Relaxed structures from a DFT study of an ordered monolayer of the phosphonic acid C12H11O3P (R-PO(OH)2 → RPO3H* + ½ H2, R = biphenyl-4-yl) on bare Cu(111)

They can include metastable forms, forms that only their symmetry keeps from distorting, and reference structures, such as a clean host or a free molecule. Many lattices were held, and may come from another functional. Learned potentials proposed many of the starting structures, and made any amorphous part.

A slab (24 C, 28 Cu, 20 H, 6 O and 2 P atoms), relaxed in rev-vdW-DF2 with the first 14 atoms held:
80
Lattice="-6.2938 6.5407 0 -3.7763 -2.1802 0 0 0 36" pbc="T T F"
Cu -3.776 -0.727 1
Cu -1.259 -0.727 1
Cu -5.035 1.453 1
Cu -2.518 1.453 1
Cu -8.811 3.634 1
Cu -6.294 3.634 1
Cu -3.776 3.634 1
Cu -2.518 -1.453 3.055
Cu -6.294 0.727 3.055
Cu -3.776 0.727 3.055
Cu -1.259 0.727 3.055
Cu -7.553 2.907 3.055
Cu -5.035 2.907 3.055
Cu -6.294 5.087 3.055
Cu -6.285 2.167 5.122
Cu -7.575 4.375 5.144
Cu -5.031 4.369 5.124
Cu -5.032 -0.003 5.171
Cu -2.502 0 5.185
Cu -3.764 2.166 5.161
Cu -6.294 6.522 5.198
Cu -6.296 3.631 7.105
Cu -3.763 -0.733 7.207
Cu -5.058 1.484 7.233
Cu -3.785 3.648 7.178
Cu -2.51 1.459 7.256
Cu -8.814 3.608 7.273
Cu -7.544 5.8 7.316
O -8.22 3.122 9.134
O -2.536 1.441 9.305
O -5.027 1.713 9.252
O -7.332 5.518 9.265
H -4.95 -0.819 9.734
O -3.957 -0.535 9.885
H -5.712 2.879 9.943
P -3.847 1.035 9.975
P -7.527 4.192 10.002
O -6.181 3.554 10.543
H -6.946 1.344 11.369
H -1.186 0.03 11.57
C -8.207 4.551 11.633
C -3.881 1.499 11.701
H -5.214 4.765 12.035
C -3.525 2.793 12.1
C -1.6 -0.754 12.206
H -4.553 -0.435 12.374
C -8.712 3.548 12.461
C -4.315 0.586 12.668
C -3.618 3.158 13.442
C -1.748 -0.545 13.572
H -7.088 1.98 13.734
C -8.851 3.762 13.829
H -1.48 0.432 13.973
C -4.434 0.971 13.998
C -4.111 2.271 14.406
C -8.496 4.981 14.43
H -5.47 5.125 14.434
H -4.781 0.252 14.742
H -6.46 3.052 15.519
C -4.351 2.661 15.828
H -1.559 0.666 15.881
C -8.597 5.183 15.897
C -5.647 2.997 16.248
H -5.531 5.367 16.354
C -1.949 -0.142 16.496
H -6.087 0.262 16.485
C -3.338 2.629 16.79
C -9.029 4.158 16.756
C -5.917 3.244 17.593
C -2.027 0.048 17.873
H -6.93 3.503 17.892
C -3.613 2.851 18.14
C -9.111 4.344 18.133
H -1.699 0.994 18.3
C -4.909 3.145 18.548
C -2.468 -0.976 18.706
H -5.685 5.702 18.758
H -2.802 2.818 18.87
H -5.132 3.317 19.605
H -2.526 -0.828 19.788
